mTASK gives GaAl4As5 (space group I-4m2) a hole effective mass (harmonic mean over directions) of 0.283 m0.
r²SCAN+rVV10 predicts that Sn3SSeTe (space group C2) (C2 site ordering, fraction of unlike pairs = 71%) has a theoretical bandgap energy of 0.00 eV.